Computed values

crystal	system	theory	remark	result
AlAs (F-43m) at 6.25% Zn occupancy of the Al site (1.4×10²¹ Zn atoms per cm³)	periodically doped with neutral impurities, r2SCAN cell parameters from before doping, excluding SOC	LAK on r2SCAN geometries	not checked against measurements	impurity potential seen by holes 0.18 eV from EV at a crystal momentum transfer of 0.78 Å⁻¹ (rms matrix element × V_cell) 88 eV Å³
BP (F-43m) at 6.25% C occupancy of the P site (2.7×10²¹ C atoms per cm³)	periodically doped with neutral impurities, r2SCAN cell parameters from before doping, excluding SOC	r²SCAN	not checked against measurements	impurity potential seen by holes 0.48 eV from EV at a crystal momentum transfer of 0.98 Å⁻¹ (rms matrix element × V_cell) 4 eV Å³
GaSb (F-43m) with Ge on 6.25% of the Sb sites (1.1×10²¹ cm⁻³)	periodic array of neutral dopants, at the undoped r2SCAN+rVV10 lattice, no spin-orbit coupling	r²SCAN	not checked against measurements	impurity potential seen by holes 0.32 eV from EV at a crystal momentum transfer of 0.73 Å⁻¹ (rms matrix element × V_cell) 37 eV Å³
ZnSe (F-43m) at 6.25% Li occupancy of the Zn site (1.4×10²¹ Li atoms per cm³)	periodically doped with neutral impurities, r2SCAN cell parameters from before doping, excluding SOC	r²SCAN	not checked against measurements	impurity potential seen by holes 0.21 eV from EV at a crystal momentum transfer of 0.78 Å⁻¹ (rms matrix element × V_cell) 29 eV Å³